Calculated properties

Cu2MnTe4Ti (I-42m), at 4 GPa; PBE; net moment 0.6 μB per atom
Al4AsGaP4 (R3m), at 2 GPa; r²SCAN; static permittivity 10